* a free-standing (011) film of 8 cation layers cut from polar orthorhombic (Pca21) HfO2, polar axis c, with 1 × (O added as a peroxide) on each face per 37 Å² cell: HSE06 on r²SCAN+rVV10 geometries (remark: this method missed its lab check; it may have no barrier to the lower form; only metastable; the k-mesh can miss a band edge) bulk-referenced IP on the positive side of the polarization 6.65 eV, bulk-based ionization potential (IP) of the negative polar face 7.91 eV
* a free-standing (110) film of 8 cation layers cut from polar orthorhombic (Pca21) ZrO2, polar axis c, 1×2 cell, bare: one-shot HSE06 on r²SCAN+rVV10 orbitals and geometries (remark: this method missed its lab check; the k-mesh can miss a band edge) mean bulk-based ionization potential (IP) of the top and bottom surfaces 6.85 eV
* a free-standing (-101) film of 8 cation layers cut from monoclinic (P21/c) Hf0.5Zr0.5O2, Hf and Zr in alternate planes, 1×2 cell, bare: r²SCAN+rVV10 (remark: not checked against measurements; the k-mesh can miss a band edge) IP (average of both sides) 6.74 eV, mean of the top- and bottom-surface EAs 2.14 eV, computed energy gap (counting any surface states) 4.60 eV
* a free-standing (001) film of 6 cation layers cut from anatase (I41/amd) TiO2, 2×2 cell, with 2 × (O added as a peroxide) on each face per 57 Å² cell: one-shot HSE06 on r²SCAN+rVV10 orbitals and geometries (remark: this method missed its lab check; the k-mesh can miss a band edge) mean bulk-based ionization potential (IP) of the top and bottom surfaces 8.54 eV
* free-standing fluorite (Fm-3m) CeO2(110) slab with 8 cation layers, with 1 H2O taken up on each face per 42 Å² cell: r²SCAN+rVV10 (remark: not checked against measurements; sensitive to the arrangement of H; the k-mesh can miss a band edge) ionization energy of the surface with the higher vacuum level 6.25 eV, depth of the valence band maximum below the lower of the two surface vacuum levels 6.20 eV, electron affinity χ on the side with the higher vacuum level 4.19 eV, depth of the conduction band minimum below the lower of the two surface vacuum levels 4.15 eV, computed energy gap (counting any surface states) 2.05 eV
* free-standing (110) film of 10 cation layers cut from zinc blende (F-43m) AlN, indexed on a 4.4 × 4.4 × 4.4 Å cell, 2×2 cell, with 5 H2O taken up on each face per 54 Å² cell: one-shot HSE06 on r²SCAN+rVV10 orbitals and geometries (remark: not checked against measurements; sensitive to the arrangement of H; the k-mesh can miss a band edge) IP (average of both sides) 6.65 eV, mean of the top- and bottom-surface EAs 2.42 eV, computed energy gap (counting any surface states) 4.23 eV